{"formula": "cyclo[CH2CH2CH2CH2CH2CH](ads) on Ir(100)", "xc": "rev-vdW-DF2", "nearest-neighbour C_ads–Ir_surf distance [angstrom]": 2.15, "longest intra-adsorbate C-C bond length [angstrom]": 1.53}